First-principles data

Calculations on Zr4Nb5 (P-3m1) with SG4 yield a computed E_gap of 0.00 eV.
With vdW-DF-cx, we obtain for zinc-blende aluminum nitride (at 3 GPa) an electron band mass of 0.37 mₑ.
Calculations on Bi2GeO5 (No. 36) with DFT-HSE06 yield a computed E_gap of 3.72 eV. In the lab, Bi2GeO5 (orthorhombic, Cmc21) shows an optical gap of 3.35 eV (powder, nanostructure, from absorption edge near 370 nm, nanosheet microflowers, UV-vis diffuse reflectance).
With rev-vdW-DF2, we obtain for ordered GaSe0.75S0.25 (No. 186) a computed E_gap of 0.82 eV.
Calculations on CuLiPb2S2F2 (No. 115) with DFT-r2SCAN (remark: doubtful) yield a hole conductivity effective mass (directional harmonic mean) of 1.414 mₑ.
With DFT-r2SCAN, we obtain for In4GaP2As3 (Cm) an electron band mass of 0.04 mₑ.
Calculations on Zn3BeSe2Te2 (No. 25) with r²SCAN0 yield a computed E_gap of 3.34 eV.
Calculations on LuS2 (No. 14) (keeping the GdS2 lattice) with DFT-PBEsol yield a computed E_gap of 0.41 eV.
Calculations on tetragonal dichromium boride (biaxially strained by +2% in the (001) plane, cell otherwise fixed) with DFT-r2SCAN yield an average nearest-neighbor distance of 2.182 angstrom, a shortest B nearest-neighbour distance of 2.122 angstrom and a longest B bond length in the first coordination shell of 2.212 angstrom.
With PBE0@PBE, we obtain for ordered MoSe0.25Te1.75 (No. 156) (-1.2% biaxial strain parallel to (0001)) a computed E_gap of 1.68 eV.
Calculations on Ga3Pt2Mg2 (No. 12) with DFT-r2SCAN yield a density of 9.036 g cm⁻³, an average nearest-neighbor distance of 2.587 angstrom, a unit-cell edge length a of 9.357 angstrom, a unit cell dimension b of 4.063 angstrom, a c of 6.708 angstrom and a conventional-cell β of 111.0 °.
Calculations on Cu3VSe2Te2 (Cmm2) (P1 order) with DFT-HSE06 yield a ΔE vs. Cmm2 order of -0.060 meV/atom.